Calculated properties

Within DFT-PBEsol, InAlB2P4 in Pmm2 is found to have a formation energy of -0.1 eV per atom.

Within MS2, NaSnAs in P3m1 is found to have a formation energy of -0.3 eV per atom.

Within r2SCAN+D3(BJ)-ATM, CuMg2AlS4 in I-42m is found to have a formation energy of -1.4 eV per atom.

Within SCAN+rVV10, BiSb3Se6 in Cm is found to have a formation energy of -0.3 eV per atom.

Within SOGGA, ScRhCu4 in F-43m is found to have a formation energy of -0.3 eV per atom.

Within DFT-PBEsol, KRbLi2Cd2O4 in Cm is found to have a formation energy of -1.3 eV per atom.

Within rVV10, Na3Ba3AsSb2 in P-62m is found to have a formation energy of -0.9 eV per atom.

MgCd2PClI2 in Pm was studied in DFT-r2SCAN, where its formation energy equals -0.9 eV per atom.

Y6InBiO2 in Fm-3m was studied in MS-B86bl, where its formation energy equals -1.4 eV per atom.

Sc2GaP in R-3m was studied in DFT-r2SCAN, where its formation energy equals -1.1 eV per atom.

Within DFT-PBEsol, In4BPAs4 in Imm2 is found to have a formation energy of 0.0 eV per atom.

Within DFT (LDA), La3YSe6 in P3m1 is found to have a formation energy of -1.9 eV per atom.

Within SCAN, VFe2ZnN in P4/mmm (remark: not the ground state; doubtful: it includes the strain energy of another functional's geometry) is found to have a formation energy of -0.3 eV per atom.

V6RhSi in Pm-3 was studied in vdW-DF3-opt1, where its formation energy equals -0.4 eV per atom.

Ge5Se4Te in I4/mmm was studied in PET-MAD-S 1.6 (machine-learned potential), where its formation energy equals -0.1 eV per atom.

Within DFT-PBEsol, SrCuSn in P63/mmc is found to have a formation energy of -0.4 eV per atom.

HfTa2Mo in P4/mmm was studied in WC, where its formation energy equals 0.0 eV per atom.

K3HCl2 in P-3m1 was studied in DFT (LDA) (remark: doubtful: it includes the strain energy of another functional's geometry), where its formation energy equals -1.5 eV per atom.

Mg6In2N in Fm-3m was studied in WC, where its formation energy equals -0.3 eV per atom.

Pd3Cu2AuIn6 in R-3 was studied in MACE-MPA-0 (machine-learned potential), where its formation energy equals -0.2 eV per atom.

Within DFT (LDA), Cu2Ga2SO3 in Cm is found to have a formation energy of -1.2 eV per atom.

W2AgRh in Pmm2 was studied in DFT (LDA), where its formation energy equals 0.2 eV per atom.

Within DFT (LDA), GeAl2ZrO6 in P-3m1 (remark: doubtful: it includes the strain energy of another functional's geometry) is found to have a formation energy of -2.8 eV per atom.

Within WC, Na2SrPbBr6 in R3 is found to have a formation energy of -1.7 eV per atom.